Computed values

orthorhombic GaAlS2Se (space group #36); MACE-MPA-0+D3(BJ) (machine-learned potential); shear modulus (Hill average) 18.19 GPa; Young's modulus (Hill average) 46.68 GPa; highest zone-centre vibration of the computed cell 459.5 cm⁻¹; Poisson's ratio (Hill average) 0.283
Pd8Te7Cl (space group Cm), close pair; HSE06 hybrid DFT; density of states within about 0.4 eV of the Fermi level 0.412 states/eV per atom
tetragonal Sr4SbTe2Cl (space group #139), (100) face, slab thickness = 6.5 Å; GGA-PBEsol; theoretical smallest direct gap 1.318 eV
orthorhombic Y2ScRh3 (space group #65), (010) face, slab thickness = 14.1 Å; vdW-DF3-opt1 (remark: doubtful); density of states within about 0.2 eV of the Fermi level 0.610 states/eV per atom
Hg3Zn2Se5 (space group Cm), Li substituting for Hg (site 2 of 3), 1 in 9; revTPSS (remark: doubtful: it includes the strain energy of another functional's geometry); substitution energy -1.4 eV
monoclinic RbK3Cu2As2 (space group #6), neutral Rb monovacancy (V_{Rb}), 32-atom supercell; GGA-PBEsol (remark: doubtful); net spin moment of the cell 0.479 μB; largest spin moment on one atom 0.043 μB
Mg2NiAg (space group P4/mmm), (110) surface, 15.2 Å film; r2SCAN meta-GGA; surface energy 1.2 J/m2
orthorhombic CdHg3ZnSe5 (space group #44); HISS; theoretical smallest direct gap 0.838 eV; hole mass (harmonic mean over directions) 0.166 m_e